Computed values

MoPt5 [Cmmm, #65] / r²SCAN / ε_2 at 0.5 eV excluding the intraband (Drude) term: 118 / ε_2 at 0.75 eV excluding the intraband (Drude) term: 75 / ε_2 at 1 eV excluding the intraband (Drude) term: 57 / ε_2 at 1.25 eV excluding the intraband (Drude) term: 57 / ε_2 at 1.5 eV excluding the intraband (Drude) term: 56 / ε_2 at 2 eV excluding the intraband (Drude) term: 41
ScNb2Al [P4/mmm, #123] / r²SCAN / ε_2 at 3 eV excluding the intraband (Drude) term: 18 / ε_2 at 5 eV excluding the intraband (Drude) term: 6.6
HfMoZn4 [F-43m, #216] / r²SCAN / ε_2 at 3 eV excluding the intraband (Drude) term: 20 / ε_2 at 5 eV excluding the intraband (Drude) term: 7.8
V3Zn [Cmmm, #65] / r²SCAN / ε_2 at 0.5 eV excluding the intraband (Drude) term: 79 / ε_2 at 0.75 eV excluding the intraband (Drude) term: 71 / ε_2 at 1 eV excluding the intraband (Drude) term: 46 / ε_2 at 1.25 eV excluding the intraband (Drude) term: 30 / ε_2 at 1.5 eV excluding the intraband (Drude) term: 23 / ε_2 at 2 eV excluding the intraband (Drude) term: 22
SrPt3Al9 [R32, #155] / r²SCAN / ε_2 at 0.5 eV excluding the intraband (Drude) term: 45 / ε_2 at 0.75 eV excluding the intraband (Drude) term: 26 / ε_2 at 1 eV excluding the intraband (Drude) term: 19 / ε_2 at 1.25 eV excluding the intraband (Drude) term: 18 / ε_2 at 1.5 eV excluding the intraband (Drude) term: 14 / ε_2 at 2 eV excluding the intraband (Drude) term: 15
Sc2Pt2GaGe3 [Cm, #8] / r²SCAN / ε_2 at 0.5 eV excluding the intraband (Drude) term: 38 / ε_2 at 0.75 eV excluding the intraband (Drude) term: 34 / ε_2 at 1 eV excluding the intraband (Drude) term: 38 / ε_2 at 1.25 eV excluding the intraband (Drude) term: 25 / ε_2 at 1.5 eV excluding the intraband (Drude) term: 23 / ε_2 at 2 eV excluding the intraband (Drude) term: 22
ScTeSe [Cmcm, #63] / r2SCAN+rVV10 / ε_2 at 3 eV excluding the intraband (Drude) term: 7.5 / ε_2 at 5 eV excluding the intraband (Drude) term: 7.7
Sc2CuSn6 [Cmmm, #65] / r²SCAN / ε_2 at 3 eV excluding the intraband (Drude) term: 16 / ε_2 at 5 eV excluding the intraband (Drude) term: 8.0
Y3Cu2Ga [P4/mmm] / r²SCAN / ε_2 at 0.5 eV excluding the intraband (Drude) term: 77 / ε_2 at 0.75 eV excluding the intraband (Drude) term: 43 / ε_2 at 1 eV excluding the intraband (Drude) term: 21 / ε_2 at 1.25 eV excluding the intraband (Drude) term: 19 / ε_2 at 1.5 eV excluding the intraband (Drude) term: 20 / ε_2 at 2 eV excluding the intraband (Drude) term: 15
Y3RhPt2Ga2Sn [Amm2, #38] / r²SCAN / ε_2 at 0.5 eV excluding the intraband (Drude) term: 39 / ε_2 at 0.75 eV excluding the intraband (Drude) term: 29 / ε_2 at 1 eV excluding the intraband (Drude) term: 23 / ε_2 at 1.25 eV excluding the intraband (Drude) term: 18 / ε_2 at 1.5 eV excluding the intraband (Drude) term: 16 / ε_2 at 2 eV excluding the intraband (Drude) term: 16
FeRuSi2 [Pmma, #51] / r²SCAN / ε_2 at 0.5 eV excluding the intraband (Drude) term: 34 / ε_2 at 0.75 eV excluding the intraband (Drude) term: 23 / ε_2 at 1 eV excluding the intraband (Drude) term: 20 / ε_2 at 1.25 eV excluding the intraband (Drude) term: 16 / ε_2 at 1.5 eV excluding the intraband (Drude) term: 14 / ε_2 at 2 eV excluding the intraband (Drude) term: 14
Zr2Rh [I4/mmm, #139] / r²SCAN / ε_2 at 3 eV excluding the intraband (Drude) term: 16 / ε_2 at 5 eV excluding the intraband (Drude) term: 11
CsAg2Hg2F7 [I4/mmm, #139] / r²SCAN / ε_2 at 3 eV excluding the intraband (Drude) term: 0.53 / ε_2 at 5 eV excluding the intraband (Drude) term: 1.7
Pd5AuSi [P4/mmm, #123] / r²SCAN / ε_2 at 0.5 eV excluding the intraband (Drude) term: 42 / ε_2 at 0.75 eV excluding the intraband (Drude) term: 31 / ε_2 at 1 eV excluding the intraband (Drude) term: 30 / ε_2 at 1.25 eV excluding the intraband (Drude) term: 26 / ε_2 at 1.5 eV excluding the intraband (Drude) term: 24 / ε_2 at 2 eV excluding the intraband (Drude) term: 16
YbFe2Ge2 [I4/mmm, #139] / r²SCAN / ε_2 at 3 eV excluding the intraband (Drude) term: 10 / ε_2 at 5 eV excluding the intraband (Drude) term: 8.3
Ba3Pd2Ga4 [P-6m2] / r²SCAN / ε_2 at 0.5 eV excluding the intraband (Drude) term: 26 / ε_2 at 0.75 eV excluding the intraband (Drude) term: 29 / ε_2 at 1 eV excluding the intraband (Drude) term: 24 / ε_2 at 1.25 eV excluding the intraband (Drude) term: 16 / ε_2 at 1.5 eV excluding the intraband (Drude) term: 23 / ε_2 at 2 eV excluding the intraband (Drude) term: 11
CuAgZn5 [P4/mmm, #123] / r²SCAN / ε_2 at 0.5 eV excluding the intraband (Drude) term: 64 / ε_2 at 0.75 eV excluding the intraband (Drude) term: 23 / ε_2 at 1 eV excluding the intraband (Drude) term: 11 / ε_2 at 1.25 eV excluding the intraband (Drude) term: 5.4 / ε_2 at 1.5 eV excluding the intraband (Drude) term: 5.2 / ε_2 at 2 eV excluding the intraband (Drude) term: 6.6
MnCoNiGe [F-43m, #216] / r²SCAN / ε_2 at 0.5 eV excluding the intraband (Drude) term: 20 / ε_2 at 0.75 eV excluding the intraband (Drude) term: 5.4 / ε_2 at 1 eV excluding the intraband (Drude) term: 3.4 / ε_2 at 1.25 eV excluding the intraband (Drude) term: 3.7 / ε_2 at 1.5 eV excluding the intraband (Drude) term: 4.9 / ε_2 at 2 eV excluding the intraband (Drude) term: 19
Ag6Au5Ga [C2/m, #12] / r²SCAN / ε_2 at 0.5 eV excluding the intraband (Drude) term: 90 / ε_2 at 0.75 eV excluding the intraband (Drude) term: 37 / ε_2 at 1 eV excluding the intraband (Drude) term: 21 / ε_2 at 1.25 eV excluding the intraband (Drude) term: 12 / ε_2 at 1.5 eV excluding the intraband (Drude) term: 7.6 / ε_2 at 2 eV excluding the intraband (Drude) term: 3.8
AuRh2Te4 [C2/m] / r²SCAN / ε_2 at 0.5 eV excluding the intraband (Drude) term: 28 / ε_2 at 0.75 eV excluding the intraband (Drude) term: 30 / ε_2 at 1 eV excluding the intraband (Drude) term: 30 / ε_2 at 1.25 eV excluding the intraband (Drude) term: 27 / ε_2 at 1.5 eV excluding the intraband (Drude) term: 23 / ε_2 at 2 eV excluding the intraband (Drude) term: 24
ScNiRhSn [F-43m, #216] / r²SCAN / ε_2 at 0.5 eV excluding the intraband (Drude) term: 76 / ε_2 at 0.75 eV excluding the intraband (Drude) term: 28 / ε_2 at 1 eV excluding the intraband (Drude) term: 20 / ε_2 at 1.25 eV excluding the intraband (Drude) term: 9.8 / ε_2 at 1.5 eV excluding the intraband (Drude) term: 18 / ε_2 at 2 eV excluding the intraband (Drude) term: 14
Zr6Zn5In [Immm, #71] / r²SCAN / ε_2 at 3 eV excluding the intraband (Drude) term: 14 / ε_2 at 5 eV excluding the intraband (Drude) term: 6.9
Pd6AuAl [P4/mmm, #123] / r²SCAN / ε_2 at 0.5 eV excluding the intraband (Drude) term: 84 / ε_2 at 0.75 eV excluding the intraband (Drude) term: 44 / ε_2 at 1 eV excluding the intraband (Drude) term: 33 / ε_2 at 1.25 eV excluding the intraband (Drude) term: 25 / ε_2 at 1.5 eV excluding the intraband (Drude) term: 22 / ε_2 at 2 eV excluding the intraband (Drude) term: 17
Ca2PtGe3 [P6/mmm, #191] / r²SCAN / ε_2 at 3 eV excluding the intraband (Drude) term: 13 / ε_2 at 5 eV excluding the intraband (Drude) term: 6.1